Calculated properties

Ni7Pt (No. 225) by PBE -> length of lattice vector a 7.183 Å, volumetric mass density 10.86 g/cm^3, mean NN distance 2.540 Å
ZrRuCo5Ge6 (No. 35), -3% biaxial strain in the (010) plane by PBEsol -> length of lattice vector a 4.831 Å, lattice constant b 9.122 Å, lattice parameter c 7.493 Å, volumetric mass density 9.281 g/cm^3, mean NN distance 2.369 Å, minimum first-shell coordination distance d_min of Zr 2.557 Å